DFT results

Within r2SCAN, HfTiZr4Ga4 in P4/m is found to have an electronic DOS in a window of about ±0.4 eV centered on the Fermi energy of 0.681 states/eV per atom, a spin polarization ratio near the Fermi energy of -5.60 %, a G_Hill of 77.17 GPa, a modulus of elasticity (Hill average) of 190.8 GPa, a maximum local spin moment of 1.311 Bohr magnetons and a VRH Poisson's ratio of 0.237. NbCoNiAl in F-43m was studied in TM, where its electronic DOS in a window of about ±0.4 eV centered on the Fermi energy equals 0.766 states/eV per atom, its spin polarization ratio near the Fermi energy equals -37.94 % and its maximum local spin moment equals 0.966 Bohr magnetons. Within SOGGA, oxygen at the nitrogen position (site 3 of 3) in Hf5NbN6 in P-6m2, hexagonal (sublattice concentration 1/24) is found to have an electronic DOS in a window of about ±0.4 eV centered on the Fermi energy of 0.279 states/eV per atom. Within PBEsol, a neutral vacant tantalum site in Ta2RuPt in I4/mmm, tetragonal (32-atom supercell) is found to have an electronic DOS in a window of about ±0.4 eV centered on the Fermi energy of 0.735 states/eV per atom. Zirconium at the uranium position in beta-U2N3 (sublattice concentration 1/12) was studied in rVV10, where its electronic DOS in a window of about ±0.4 eV centered on the Fermi energy equals 1.137 states/eV per atom, its spin polarization ratio near the Fermi energy equals 75.29 %, its net spin magnetization integrated over the cell equals 16 Bohr magnetons and its maximum local spin moment equals 1.209 Bohr magnetons. Within r2SCAN+SOC, Ba6Ga5N in R-3c, rhombohedral is found to have an electronic DOS in a window of about ±0.4 eV centered on the Fermi energy of 0.453 states/eV per atom. Within HSE06, neutral antisite indium on the palladium sublattice in Pd3In in P63/mmc, hexagonal (24-atom supercell) is found to have an electronic DOS in a window of about ±0.4 eV centered on the Fermi energy of 0.252 states/eV per atom. BiTeS2O in P4/nmm, tetragonal was studied in r2SCAN, where its electronic DOS in a window of about ±0.4 eV centered on the Fermi energy equals 0.163 states/eV per atom. Within HISS, niobium at the molybdenum position in Ti2WMoC3 in P1, triclinic (sublattice concentration 1/4) is found to have an electronic DOS in a window of about ±0.4 eV centered on the Fermi energy of 0.269 states/eV per atom. Strontium at the yttrium position in B2 YAl (sublattice concentration 1/16) was studied in r2SCAN (remark: doubtful), where its electronic DOS in a window of about ±0.4 eV centered on the Fermi energy equals 0.384 states/eV per atom. Within r2SCAN, La2Ir2Ga3 in C2/m, monoclinic is found to have an electronic DOS in a window of about ±0.4 eV centered on the Fermi energy of 0.537 states/eV per atom, a G_Hill of 36.22 GPa, a modulus of elasticity (Hill average) of 97.70 GPa, a VRH Poisson's ratio of 0.349, a longitudinal sound velocity vl (polycrystalline) of 3.948 km/s and a S-wave velocity of the polycrystalline material of 1.903 km/s. A neutral vacant carbon site in Hf4ZrCN4 in I4mm, tetragonal (50-atom supercell) was studied in r2SCAN+SOC, where its electronic DOS in a window of about ±0.4 eV centered on the Fermi energy equals 0.275 states/eV per atom. SrNi2Mg3 in P6/mmm, hexagonal was studied in r2SCAN-L, where its electronic DOS in a window of about ±0.4 eV centered on the Fermi energy equals 0.561 states/eV per atom. Sr2Cu4SnGe3 in P-4m2 was studied in r2SCAN, where its electronic DOS in a window of about ±0.4 eV centered on the Fermi energy equals 0.387 states/eV per atom. A neutral P vacancy in V5B2P in I4/mcm (32-atom cell) was studied in r2SCAN, where its electronic DOS in a window of about ±0.4 eV centered on the Fermi energy equals 0.494 states/eV per atom. Within HSE12s, ScRhCu2 in P4/mmm, tetragonal is found to have an electronic DOS in a window of about ±0.4 eV centered on the Fermi energy of 0.175 states/eV per atom. Cu2I3 in Cc, monoclinic was studied in OFR2, where its electronic DOS in a window of about ±0.4 eV centered on the Fermi energy equals 0.913 states/eV per atom. Zn substituting for Ta in 1T-TaS2 in P-3m1 (25% Zn) was studied in vdW-DF3-opt1, where its electronic DOS in a window of about ±0.4 eV centered on the Fermi energy equals 0.279 states/eV per atom. Neutral antisite phosphorus on the iron sublattice in skutterudite EuFe4P12 (34-atom supercell) was studied in PBEsol, where its electronic DOS in a window of about ±0.4 eV centered on the Fermi energy equals 0.518 states/eV per atom, its spin polarization ratio near the Fermi energy equals 69.71 %, its net spin magnetization integrated over the cell equals 13.07 Bohr magnetons and its maximum local spin moment equals 6.577 Bohr magnetons. Within PBEsol, oxygen at the nitrogen position (site 2 of 2) in Ti8Al2C3N3 in P-3m1, trigonal (dopant: O, 11.1%) is found to have an electronic DOS in a window of about ±0.4 eV centered on the Fermi energy of 0.334 states/eV per atom. Within PBEsol, aluminum at the iron position in GdFe2 in Fd-3m, cubic (sublattice concentration 1/16) is found to have an electronic DOS in a window of about ±0.4 eV centered on the Fermi energy of 1.144 states/eV per atom, a spin polarization ratio near the Fermi energy of -32.59 % and a maximum local spin moment of 6.762 Bohr magnetons. Within rVV10, Ta2WMoS8 in P3m1, trigonal is found to have an electronic DOS in a window of about ±0.4 eV centered on the Fermi energy of 0.342 states/eV per atom. Platinum at the copper position in infinite-layer SrCuO2 (sublattice concentration 1/8) was studied in r2SCAN, where its electronic DOS in a window of about ±0.4 eV centered on the Fermi energy equals 0.293 states/eV per atom. Zr substituting for Al in Co2AlSi2 in P-3m1 (1 in 9) was studied in r2SCAN, where its electronic DOS in a window of about ±0.4 eV centered on the Fermi energy equals 0.306 states/eV per atom.